First-principles data

At the HSE06 level, a vacancy of Hf next to interstitial H in monoclinic HfO2 (P21/c) (in its lowest form at each charge) (remark: not checked against measurements) shows a change in defect formation energy at -1.5% volumetric strain under hydrostatic deformation, charge state -3, Fermi level at the VBM of 144 meV, a change in defect formation energy at +1.5% volumetric strain under hydrostatic deformation, charge state -3, Fermi level at the VBM of -120 meV, a formation energy at -2% (001) biaxial strain relative to the unstrained crystal, charge state -3, Fermi level at the valence band maximum of 375 meV, a formation energy at +2% (001) biaxial strain relative to the unstrained crystal, charge state -3, Fermi level at the valence band maximum of -361 meV, a ΔE^f (q = -3, E$_F$ = E$_v$, σ ∥ [100], ε = -1%) of 152 meV and a ΔE^f (q = -3, E$_F$ = E$_v$, σ ∥ [100], ε = +1%) of -158 meV. At the LAK on r2SCAN geometries level, an O atom (bonded to 2 In and 2 Zn; 3.39 Å from the defect) at an O vacancy holding one H (charge -1; as H on metal; the missing O was bonded to 1 In and 3 Zn; nearest metals Zn at 1.5 Å, Zn at 2.0 Å, Zn at 2.1 Å, In at 2.1 Å and In at 3.5 Å) in non-crystalline In-Zn oxide of metal composition In:Zn = 1:3 (remark: such values missed their lab check; a learned potential made the glass; it may ionize in a larger cell; metals trap two of the electrons, and in HSE06 such forms are almost never as stable as charge +1) shows a C_Q (e²qQ/h) of ¹⁷O of -2.20 MHz.